First-principles data

PET-OMat-S (machine-learned potential) predicts that AlW<sub>6</sub>SiC<sub>4</sub> [P-6m2] has an elastic stiffness coefficient c<sub>44</sub> of 150.1 GPa.

DFT (PBE) gives rock-salt NbC [Fm-3m] an elastic stiffness coefficient c<sub>44</sub> of 165.7 GPa, a VRH Poisson's ratio of 0.226, a v<sub>L</sub> (polycrystal) of 8.595 km s⁻¹, a speed of sound (shear waves, polycrystal) of 5.112 km s⁻¹ and a Debye temperature derived from elastic moduli of 751.8 K. As measured, NbC (Fm-3m) has a C44 of 150 GPa (rock salt, single crystal), a Poisson's ratio of 0.22 (cubic, 293 K) and a Debye temperature of 761 K (calorimetric, per gram-atom of alloy, low-temperature heat capacity).

EAM (force field) gives L10 iron platinum an elastic stiffness coefficient c<sub>44</sub> of 87.60 GPa, a VRH Poisson's ratio of 0.375, a v<sub>L</sub> (polycrystal) of 4.240 km s⁻¹, a speed of sound (shear waves, polycrystal) of 1.895 km s⁻¹ and a Debye temperature derived from elastic moduli of 271.8 K. When FePt (L1_0, P4/mmm) is measured, the Debye temperature is 340 K (correlated Debye model).

MACE-MPA-0 (machine-learned potential) gives NiCoFe [P3m1] an elastic stiffness coefficient c<sub>44</sub> of 60.48 GPa.

DFT-LDA gives HgZnTe2 [R3m] (remark: doubtful) an elastic stiffness coefficient c<sub>44</sub> of 16.78 GPa, a VRH Poisson's ratio of 0.337, a v<sub>L</sub> (polycrystal) of 3.209 km s⁻¹, a speed of sound (shear waves, polycrystal) of 1.591 km s⁻¹ and a Debye temperature derived from elastic moduli of 170.6 K.

PET-OMat-S+D3(BJ) (machine-learned potential) gives Au<sub>3</sub>SbS<sub>3</sub> [R3c] an elastic stiffness coefficient c<sub>44</sub> of 26.23 GPa, a VRH Poisson's ratio of 0.342, a v<sub>L</sub> (polycrystal) of 2.818 km s⁻¹, a speed of sound (shear waves, polycrystal) of 1.382 km s⁻¹ and a Debye temperature derived from elastic moduli of 166.5 K.

MACE-MPA-0 (machine-learned potential) predicts that Eu2ZnAl3 [R-3m] has an elastic stiffness coefficient c<sub>44</sub> of 45.39 GPa, a VRH Poisson's ratio of 0.160, a v<sub>L</sub> (polycrystal) of 4.415 km s⁻¹, a speed of sound (shear waves, polycrystal) of 2.809 km s⁻¹ and a Debye temperature derived from elastic moduli of 329.7 K.

PET-MAD-S 1.6 (machine-learned potential) gives VSr<sub>2</sub>InO<sub>6</sub> [P4/mmm] an elastic stiffness coefficient c<sub>44</sub> of 69.19 GPa, a VRH Poisson's ratio of 0.260, a v<sub>L</sub> (polycrystal) of 6.863 km s⁻¹, a speed of sound (shear waves, polycrystal) of 3.910 km s⁻¹ and a Debye temperature derived from elastic moduli of 552.9 K.

AM05 predicts that rock-salt hafnium mononitride has an elastic stiffness coefficient c<sub>44</sub> of 125.5 GPa, a VRH Poisson's ratio of 0.253, a v<sub>L</sub> (polycrystal) of 6.067 km s⁻¹, a speed of sound (shear waves, polycrystal) of 3.489 km s⁻¹ and a Debye temperature derived from elastic moduli of 513.1 K. As measured, it has a C44 of 150 GPa (rock salt), a Poisson's ratio of 0.25 (cubic) and a Debye temperature of 291 K (NaCl type, 298 K, diffraction, X-ray Debye-Waller factors).

GFN1-xTB (tight binding) gives V<sub>3</sub>HfN<sub>4</sub> [P4/mmm] an elastic stiffness coefficient c<sub>44</sub> of 76.87 GPa, a VRH Poisson's ratio of 0.316, a v<sub>L</sub> (polycrystal) of 5.907 km s⁻¹, a speed of sound (shear waves, polycrystal) of 3.065 km s⁻¹ and a Debye temperature derived from elastic moduli of 496.3 K.

PET-MAD-S 1.6 (machine-learned potential) gives Hg3ZnSeTe3 [R3m] an elastic stiffness coefficient c<sub>44</sub> of 6.48 GPa, a VRH Poisson's ratio of 0.381, a v<sub>L</sub> (polycrystal) of 2.791 km s⁻¹, a speed of sound (shear waves, polycrystal) of 1.225 km s⁻¹ and a Debye temperature derived from elastic moduli of 129.5 K.

MACE-MPA-0 (machine-learned potential) gives MgPbO3 [R3c] an elastic stiffness coefficient c<sub>44</sub> of 64.42 GPa, a VRH Poisson's ratio of 0.276, a v<sub>L</sub> (polycrystal) of 5.294 km s⁻¹, a speed of sound (shear waves, polycrystal) of 2.943 km s⁻¹ and a Debye temperature derived from elastic moduli of 420.5 K.